* BaMgZn12 in Fm-3c: r²SCAN shear modulus 46 GPa, Young's modulus 114 GPa
* Cs2InSnF6 in Fm-3m, #225: GGA-PBEsol shear modulus 20 GPa, Young's modulus 52 GPa
* TlAlGeSiO6 in I4_1/a, #88: r²SCAN shear modulus 24 GPa, Young's modulus 62 GPa
* MnFe2O5 in Cc: r2SCAN+U shear modulus 95 GPa, Young's modulus 246 GPa
* Ca2GeSe4 in Pnma, #62: r²SCAN shear modulus 16 GPa, Young's modulus 41 GPa
* WSi2O7 in Pa-3: r²SCAN shear modulus 66 GPa, Young's modulus 171 GPa
* CaY4ReIr2AlH24 in R3m, #160: r²SCAN shear modulus 34 GPa, Young's modulus 86 GPa
* NiTcO3 in R-3, #148: r2SCAN+U shear modulus 60 GPa, Young's modulus 163 GPa